When an O atom (bonded to 1 Ga and 3 Zn; 3.01 Å from the defect) at interstitial H (charge +1; as a hydroxyl; nearest metals Ga at 2.3 Å, Ga at 2.5 Å, Zn at 2.7 Å, Ga at 3.3 Å and In at 3.3 Å) in amorphous multicomponent oxide with In, Ga and Zn cations in a mole ratio of 2:1:2 is calculated with HSE06 on r2SCAN geometries (remark: such values missed their lab check; a learned potential made the glass; includes a lasting rearrangement of the glass), the oxygen-17 quadrupolar coupling C_Q is 2.63 MHz. We ran optB86b-vdW on r2SCAN geometries on Al dissolved in Ta2C (P-3m1) (chemical potentials bounded by the elemental phases or spontaneous vacancy formation, competing compounds not considered) (remark: the same calculation in r2SCAN missed its lab check) and found that its Q (V_Ta mechanism, equilibrium, Ta-rich, from the most stable site) is 8.20 eV and its activation energy for Ta-vacancy-mediated diffusion at equilibrium under C-rich conditions, referenced to the most stable site is 7.20 eV. When the gas-phase dissociative ionization e⁻ + AuCl(N2) → Au(N2)⁺ (rearranged) + Cl + 2 e⁻ is calculated with PBE0-D3(BJ)//ωB97X-D3(BJ) (remark: not checked against measurements), the Eth (thermochemical, 0 K) is 12.28 eV. We ran B2GP-PLYP-D3(BJ)//ωB97X-D3(BJ) on the gas-phase dissociative ionization e⁻ + SiPhF2 → SiF2⁺ + Ph + 2 e⁻ (remark: not checked against measurements) and found that its Eth (thermochemical, 0 K) is 12.92 eV. We ran r2SCAN with HSE06 band edges + a polaron self-interaction correction on a Ta-for-Pb substitution (TaPb) in tetragonal TiPbO3 and found that its zero-phonon line for hole capture in charge state +2 is 2.58 eV, its E_rel (h⁺ capture at q = +2) is 0.58 eV, its average phonon energy for hole capture in charge state +2 is 71 meV, its lower bound on the electron–phonon coupling strength (Huang–Rhys S) for hole capture at defect charge +2 is 8.2, its classical barrier for nonradiative hole capture in charge state +2 is 1.70 eV and its PL FWHM (300 K, hole capture, initial charge +2) is 0.51 eV. When an O atom (bonded to 2 Ga; to 2 Ga and 1 Zn without the defect; 3.78 Å from the defect) at interstitial H (charge -1; as a hydroxyl; nearest metals Ga at 2.4 Å, In at 2.8 Å, In at 2.8 Å, Ga at 2.9 Å and Zn at 2.9 Å) in amorphous InGaZnO4 with a low mass density of 5.53 g cm⁻³ is calculated with LAK on r2SCAN geometries (remark: such values missed their lab check; a learned potential made the glass; it may ionize in a larger cell; metals trap two of the electrons, and in HSE06 such forms are almost never as stable as charge +1; includes a lasting rearrangement of the glass), the oxygen-17 quadrupolar coupling C_Q is 5.34 MHz. We ran RPBE//r2SCAN+rVV10 on the reaction Cl* + H* → HCl(g) (recombinative desorption) at neighbouring atoms of two dimers in one row (Si-Cl and Si-H) on otherwise clean 2×1-reconstructed Si0.25Ge0.75(001) (surface cell area 2.51 nm²) (remark: r2SCAN+rVV10 missed its lab check on barriers; one random arrangement of the alloy; the saddle may be that of another motion) and found that its activation energy Ea is 2.13 eV, its reverse activation energy from the adsorbed products is 0.02 eV and its energetic span δE, max(Ej − Ei) with state j after state i, desorption included is 2.13 eV. We ran PBEsol + Boltzmann transport on fcc-Al(100) + 1 Cl adatom/cell (A = 128 Å² per surface cell) (remark: the same calculation in r2SCAN missed its lab check) and found that its diffuse scattering fraction 1 - p (0 for specular scattering) is 0.130, its excess resistivity × film thickness per surface, thick-film limit is 1.37 μΩ cm nm, its defect cross-section for diffuse scattering is 7.5 Å² and its ρt (defective) − ρt (clean), scaled to an areal defect density of 1 nm⁻² is 0.80 μΩ cm nm. When wurtzite GaN with La on 8.33% of the cation sites ((0001) film at +1% biaxial strain, one quasi-random Ga44La4N48 cell) is calculated with LDA (remark: not checked against measurements), the lattice parameter a is 3.255 Å and the c-axis lattice parameter is 5.175 Å. When an isolated H2S molecule on unsupported graphene with a V6 pore (one hexagon removed) lined by 6 O atoms in place of C is calculated with r2SCAN+rVV10 (remark: r2SCAN+rVV10 missed its lab check on the few such cases measured), the permeation TS energy (gas-phase reference) is 0.96 eV, the adsorption energy E_ads in the physisorbed state (negative when bound) is -0.261 eV and the penetration barrier relative to the physisorption minimum is 1.22 eV. We ran r²SCAN on Mg at the Al/TiN coincidence phase boundary with (111) planes facing each other and Ti-terminated TiN (A = 0.90 nm² per solute, coincidence lattice of 13:12 surface meshes, azimuthal rotation 16.1°, TiN strained by -1.7% and -1.7%) (remark: this method missed its lab check; an idealized interface, with no sites tried inside the TiN; the fracture surfaces are metastable; the conductor would break within itself first) and found that its Rice-Wang ΔW_sep per solute, solute retained on the cleaved Al surface (< 0 embrittling) is -0.77 eV and its change in ideal work of separation per area, solute remaining on the Al surface is -0.14 J/m^2. When the reaction Mo(CO)5* + H2 → Mo(CO)4(H2)* + CO on amorphous MoO3 with 4.1 OH per nm² (a model of molybdenum's native oxide), carrying the product of Mo(CO)6 → Mo(CO)5* + CO (1.46 nm² surface unit cell) is calculated with HSE06-D3(BJ)//r2SCAN+rVV10 (remark: not checked against measurements; its electronic state is in doubt; one patch of a glass that a learned potential made; the precursor's own reaction is doubtful), the ΔE, separated reactants → separated products is 0.66 eV.